Formula & Symmetry & System & Functional & Remark & Result & expt. \\
\hline
AuPbAs & P3m1 & - & PET-OMAD-S (machine-learned potential) & - & minimum optical phonon frequency ω_min at the Γ point (imaginary modes negative) 58.12 1/cm & - \\
pyrochlore Lu2V2O7 & Fd-3m & uniaxial [110] strain of -1.2% & PBEsol & - & net magnetization 0.18 μB per atom & unstrained Lu2V2O7 (pyrochlore, Fd-3m): saturation moment per atom 0.169 μB (4.2 K) \\
cubic SnF3 & Fm-3m & - & WC & - & mean atomic volume 20.2 Å3/atom & - \\
hexagonal PdTe & - & uniaxial [1-100] strain of +2.4% & HSE06 & - & minimum optical phonon frequency ω_min at the Γ point (imaginary modes negative) 66.66 1/cm & - \\
monoclinic Ti6Al3CN2 & Cm & - & HSE06 & - & N(E) within ~0.4 eV of E_F 0.353 states/eV per atom; Voigt–Reuss–Hill shear modulus 129.9 GPa; E_Hill 307.8 GPa; ω_max(Γ) of the simulation cell 703.8 1/cm; mixing energy relative to Ti2AlN and Ti2AlC in the R3m structure -10.29 meV/atom; Hill-averaged Poisson ratio 0.185 & - \\
cubic NaLuRuH6 & F-43m & - & LDA (VWN) & doubtful & directional harmonic mean hole mass ⟨1/m_h*⟩⁻¹ 8.405 m0 & - \\
monoclinic Ag2Cu3Al2 & C2/m & uniaxial [001] strain of -3% & PBEsol & doubtful: it relaxed to a cell whose proportions differ from the given one's by over 8% & minimum optical phonon frequency ω_min at the Γ point (imaginary modes negative) 88.46 1/cm & - \\
orthorhombic WTi2VC4 & Pmm2 & - & PBEsol & - & formation enthalpy -0.16 eV atom⁻¹ & - \\
hexagonal AuNiO2 & P63/mmc & - & HSE06 & - & calculated bandgap energy 0.00 eV & - \\
tetragonal Ga7NAs6 & I-4m2 & - & r²SCAN & - & formation enthalpy -0.35 eV atom⁻¹ & - \\
CaPtSn2Si & I4mm & - & r²SCAN & - & B_0 82 GPa & - \\
tetragonal Pd2CuSn & I4/mmm & -4.5% biaxial strain parallel to (010) & HSE06 & - & mean atomic volume 15.2 Å3/atom & - \\
epsilon-Bi2O3 & - & -3% biaxial strain parallel to (100) & HSE06 & - & calculated bandgap energy 2.98 eV & unstrained Bi2O3 (α, monoclinic, P21/c): band gap 2.85 eV \\
MgCu2SiSe4 & Pmn21 & - & r²SCAN & - & distance from Si to its farthest first-shell neighbor 2.301 Å & - \\
orthorhombic LuMg5Pd3Zn3 & Imm2 & - & PBEsol & without LO-TO splitting & highest optical phonon frequency at Γ 276 1/cm & - \\
tetragonal Hf4NiAl & I422 & - & PET-OMat-S (machine-learned potential) & - & formation enthalpy -0.25 eV atom⁻¹ & - \\